Simulation summary

Within r2SCAN, a Cs-for-Fr substitution in francium vanadium telluride FrVTe2 (C2/c) (12.5% Cs-doped) is found to have a total spin magnetic moment of the cell of 16 μB and a maximum local spin moment of 2.105 μB. The (110) surface of AuCu2Zn (Pmmm) (8.7 Å film) was studied in r2SCAN, where its average nearest-neighbour interatomic distance equals 2.598 angstrom, its z_max − z_min of the slab's atomic positions equals 6.857 angstrom and its smallest interatomic separation equals 2.565 angstrom.